First-principles data

Crystal	Space group	Functional	Result
Rb2CeAg2Se4	C2/m	r2SCAN+rVV10	energy of formation -1.3 eV/atom
LiMgCoF6	P42nm	r2SCAN+U	largest spin moment within a sphere 3.16 μB; best other order less best altermagnet -1.5 meV per magnetic atom
Y3Pd2In4	P-6	r2SCAN	energy of formation -0.8 eV/atom
cubic Laves phase ScIr2	-	r2SCAN	interband ε2 (3 eV) 14; interband ε2 (5 eV) 8.3
AlAsS4	P222	r2SCAN+rVV10 shifted to the HSE06 gap	onset of direct absorption at 1 per μm 3.21 eV; computed onset above band gap 0.24 eV; onset of direct absorption at 10 per μm 3.71 eV; direct absorption at 589 nm 0.00 per μm; efficiency of an ideal solar cell 0.5 μm thick by direct absorption 2.6 %
CsPb3Br7	C2/m	r2SCAN+rVV10	electron density of states mass 1.2 m_e; effective density of conduction states at 300 K 3.2e+19 per cm³; distance to the next conduction band 0.67 eV; hole mass 1.4 m_e; hole density of states mass 3.9 m_e; effective density of valence states at 300 K 1.9e+20 per cm³
RhIrTaO6	P42nm	r2SCAN	sizes of spin moments (with spin-orbit coupling, Ir) 0.31 μB; net spin moment (with spin-orbit coupling) 0.88 μB per formula unit
Zr6Ni20P13	P-6	r2SCAN	interband ε2 (0.5 eV) 67; interband ε2 (0.75 eV) 38; interband ε2 (1 eV) 32; interband ε2 (1.25 eV) 28; interband ε2 (1.5 eV) 24; interband ε2 (2 eV) 18
WMo2Cr	F-43m	r2SCAN	net moment 0.1 μB/atom
LaYBiO2	I4mm	r2SCAN	mean Bader charge (La) 1.95 e; mean Bader charge (Y) 2.09 e; mean Bader charge (Bi) -1.24 e; mean Bader charge (O) -1.40 e
Ti5Ir	Cmmm	r2SCAN	states at Fermi level with spin-orbit coupling 0.84 per eV per atom; cohesive energy with spin-orbit coupling 5.30 eV/atom
WMoPd4	P4/mmm	r2SCAN	states at Fermi level with spin-orbit coupling 0.77 per eV per atom
AgSb4	P21/c	r2SCAN+rVV10	volume 29 Å³/atom
Au(BF4)F	P4/n	r2SCAN	electron mass (in the ab plane) 26 m_e; electron mass (along c) 0.93 m_e
V6IrGa	Amm2	r2SCAN	nearest neighbours (V–V) 2.54 Å; nearest neighbours (V–Ga) 2.55 Å; nearest neighbours (V–Ir) 2.58 Å
Zr3Co3Si	C2/m	r2SCAN	electrons per atom (filled shells, Zr 4d) 3.2; band centre from the Fermi level (filled shells, Zr 4d) -2.18 eV; electrons per atom (filled shells, Co 3d) 7.8; band centre from the Fermi level (filled shells, Co 3d) -2.14 eV; electrons per atom (filled shells, Si 3p) 3.1; band centre from the Fermi level (filled shells, Si 3p) -3.71 eV
LaNi4Al	Cmmm	r2SCAN	interband ε2 (3 eV) 11; interband ε2 (5 eV) 7.1
MoCo3Ga2	P4/mmm	r2SCAN	electrons per atom (filled shells, Mo 4d) 5.3; band centre from the Fermi level (filled shells, Mo 4d) -2.99 eV; electrons per atom (filled shells, Co 3d) 7.9; band centre from the Fermi level (filled shells, Co 3d) -2.42 eV; electrons per atom (filled shells, Ga 4s) 1.1; band centre from the Fermi level (filled shells, Ga 4s) -7.94 eV
HfPtIn	P-62c	r2SCAN	nearest neighbours (Pt–In) 2.70 Å; nearest neighbours (Hf–Pt) 2.85 Å
Sc4Ru2RhIn	R-3m	r2SCAN	mean Bader charge (Sc) 1.50 e; mean Bader charge (Ru) -1.73 e; mean Bader charge (Rh) -1.68 e; mean Bader charge (In) -0.87 e
BiAuOSe	P21	r2SCAN	electrons per atom (filled shells, O 2p) 5.0; band centre from the valence band top (filled shells, O 2p) -3.76 eV; electrons per atom (filled shells, Se 4p) 4.6; band centre from the valence band top (filled shells, Se 4p) -2.45 eV
MnInF3	Pm-3m	r2SCAN+U	nearest neighbours (Mn–F) 2.12 Å; nearest neighbours (In–F) 3.00 Å
ZrGe2	Fddd	r2SCAN	elastic constant (C44) 63.2 GPa; elastic constant (C55) 86.0 GPa; elastic constant (C66) 90.0 GPa
PtAg4Au	P4/mmm	r2SCAN	interband ε2 (0.5 eV) 51; interband ε2 (0.75 eV) 33; interband ε2 (1 eV) 20; interband ε2 (1.25 eV) 13; interband ε2 (1.5 eV) 11; interband ε2 (2 eV) 8.4
TiFe4P2	P42/mnm	r2SCAN	volume 12 Å³/atom
RbAgH2Cl4	I222	r2SCAN+rVV10 shifted to the HSE06 gap	onset of direct absorption at 1 per μm 5.37 eV; computed onset above band gap 0.57 eV; onset of direct absorption at 10 per μm 6.18 eV; direct absorption at 589 nm 0.00 per μm; efficiency of an ideal solar cell 0.5 μm thick by direct absorption 0.0 %
RbCuScSe3	Cmcm	r2SCAN+rVV10	reflectance (450 nm) 24 %; reflectance (550 nm) 17 %; reflectance (633 nm) 12 %; reflectance (650 nm) 12 %
AuZnAl4	P4/mmm	r2SCAN	absorption of a small sphere in water (400 to 700 nm) 7.1 μm²/μm³; absorption of a small sphere in water (700 to 1350 nm) 8.9 μm²/μm³
W3O7F	Cmmm	r2SCAN+U	bulk modulus 265 GPa
C14H12Br2O2	P-1	r2SCAN+rVV10	mean electron mass 17.00 m_e
Nd(NO3)(SO4)·3H2O	P21/m	r2SCAN+rVV10 shifted to the HSE06 gap	refractive index at 589 nm (at 25° from a) 1.55; refractive index at 589 nm (along b) 1.67; refractive index at 589 nm (at 22° from c) 1.69
LaPd7	Fm-3m	r2SCAN	interband ε2 (3 eV) 12; interband ε2 (5 eV) 12